Computed values

[PBEsol] SnS2, two-dimensional (2D) nanosheet, under an in-plane biaxial strain of +2.4%: me* = 0.38 mₑ